{"formula": "HfO4Zr", "sg": "Cmmm, orthorhombic", "case": "Zr-site La", "xc": "DD-RSH-CAM", "remark": "less sure for a partly filled d or f shell; this method missed its lab check", "transition level (1+/1−) above Ev [eV]": 1.36, "transition level (1+/1−) below Ec [eV]": 5.16}
{"formula": "Si", "case": "complex formed by substitutional Al and substitutional Al, total magnetic moment 0 μB for q = 0 and 1 μB for q = -1", "xc": "r²SCAN", "remark": "this method missed its lab check", "acceptor level (0/1−) above Ev [eV]": 0.25, "acceptor level (0/1−) below Ec [eV]": 0.53}
{"formula": "alpha-quartz O2Si", "case": "complex formed by Si-site As and O-site C, total magnetic moment 0 μB for q = -1 and 1 μB for q = -2, metastable configuration at q = -1", "xc": "HISS", "remark": "it has rearranged away from the named sites; one charge is never the lowest (negative U); the pair isn't bound at some charges; this method missed its lab check", "double acceptor level (1−/2−) above Ev [eV]": 7.95, "double acceptor level (1−/2−) below Ec [eV]": 1.02}
{"formula": "zircon (O4SiZr)", "case": "complex formed by O-site N and O-site N, lowest formation energy configuration for each q", "xc": "r²SCAN", "remark": "the pair may not be bound; its two charges lie on unlike sites or axes; not checked against measurements", "transition level (0/2−) above Ev [eV]": 2.46, "∂(ε(0/-2) − E_VBM)/∂P [meV/GPa]": 18, "pressure coefficient of the energy separation from the (0/-2) level up to the CBM [meV/GPa]": 9}